Task: estimate the PBEsol result for a neutral titanium vacancy in tetragonal BTO (space group P4mm) (40-atom supercell).
Answer: calculated max. energy gap near E<sub>F</sub> 2.191 eV and calculated E<sub>LUMO</sub> − E<sub>HOMO</sub> 0.000 eV
As measured, undoped BaTiO3 (tetragonal, P4mm) has a band gap of 3.3 eV.